Calculated properties

Q: What does r2SCAN give for the strontium zinc fluoride Sr4Zn6F19 (I23, no. 197)?
A: The real part of the relative permittivity at 633 nm is 1.2 and the imaginary part of the dielectric function at 633 nm is 0.13.